First-principles data

Task: estimate the HSE06 result for Gd,F-codoped monoclinic HfO2 (P21/c) with Gd on 3.12% of cation sites and F on 1.56% of anion sites (zero stress, one Hf31GdO63F special quasirandom structure (SQS)).
Answer: mean static dielectric constant at fixed strain 16.9, minimum principal static dielectric constant (clamped, constant strain) 14.3, median principal value of the static relative permittivity tensor, constant strain 17.5 and highest principal component of the static clamped-strain permittivity 19.0

Q: What does HSE06 on r2SCAN+rVV10 geometries give for a free-standing (001) film of 6 cation layers cut from polar orthorhombic (Pca21) ZrO2 (polar axis c, with 1 × (O²⁻ added on the positive face and O²⁻ taken off on the negative face) per 27 Å² cell, faces named by its polarization as cut) (remark: not checked against measurements; the film left that phase as it relaxed, and what it became depends on the search; rough, as the bare film leaves this phase)?
A: The E(film with charges on its faces) − E(bare film), per charge pair is 0.024 eV.

Q: What does r2SCAN give for an O atom (neighbours Ga at 1.88 Å (which has 4 O), Zn at 2.00 Å (3 O), Zn at 2.10 Å (4 O), In at 2.18 Å (5 O); 2.97 Å from the defect) at an O vacancy (charge +2; the missing O was bonded to 1 In, 1 Ga and 2 Zn; nearest metals Zn at 2.2 Å, In at 2.5 Å, Ga at 2.7 Å, Zn at 3.0 Å and In at 3.5 Å) in amorphous phase of InGaZnO4 (3 K/ps quench) (remark: not checked against measurements; a learned potential made the glass; includes a lasting rearrangement of the glass; without the cell's charged background, about 0.2 eV higher per unit of positive charge; with the core hole its sign may differ)?
A: The O 1s XPS binding energy shift (initial-state approximation) referenced to the mean of all O sites in the defect-free film is 0.95 eV and the initial-state O 1s core-level shift (CLS) from the same atom's binding energy in the pristine structure is 0.64 eV.

Q: What does scalar-relativistic MP2 give for a two-atom system of uncharged Co and Cs in free space (lowest state found, head-on (180° c.m. scattering), c.m. energies) (remark: not checked against measurements; far from CCSD(T), as second order isn't enough)?
A: The distance of closest approach at 10 eV is 1.506 angstrom and the distance of closest approach at 30 eV is 1.325 angstrom.

Task: estimate the LAK on r2SCAN geometries result for an O atom (bonded to 3 Ga; 2.68 Å from the defect) (the lower in coupling of 2 such) at an O vacancy holding one H (charge -1; as H on metal; the missing O was bonded to 3 Ga; nearest metals Ga at 1.6 Å, Ga at 1.6 Å, Ga at 2.1 Å, Ga at 3.3 Å and Ga at 3.4 Å) in amorphous Ga2O3 (remark: such values missed their lab check; a learned potential made the glass; metals trap two of the electrons, and in HSE06 such forms are almost never as stable as charge +1).
Answer: C_Q(¹⁷O) 4.36 MHz

Task: estimate the transition-state theory on ωB97M-V//r2SCAN+rVV10 result for the reaction C4H9S* + H* → BuSH at a full inhibitor layer of butanethiol (bound by BuSH + OH* → C4H9S* + H2O; 3.3 per nm²) on amorphous HfO2 with 6.7 OH per nm² (1.19 nm² cell) (remark: r2SCAN+rVV10 missed its lab check on layers' densities and losses; one patch of a glass that a learned potential made).
Answer: log10(net TOF / s⁻¹) at 150 °C, without competing reactions -10.0, log10(net TOF / s⁻¹) at 250 °C, without competing reactions -4.6, log10(net TOF / s⁻¹) at 350 °C, without competing reactions -1.0 and log10(net TOF / s⁻¹) at 450 °C, without competing reactions 1.6

Q: What does PW6B95-D3(BJ)//ωB97X-D3(BJ) give for the reactant complex of the gas-phase protolysis MoH2Cp2 + HCl → MoHCp2Cl + H2 (multiplicity = 1) (remark: not checked against measurements)?
A: The ΔH(298 K) relative to separated reactants is -32.8 kJ/mol.

Task: estimate the ωB97M-V//ωB97X-D3(BJ) result for gaseous ZnMe(hfac) (name: (hexafluoroacetylacetonato)(methyl)zinc).
Answer: positive-ion energy change on relaxing from the neutral's geometry -0.47 eV and negative-ion energy change on relaxing from the neutral's geometry -0.44 eV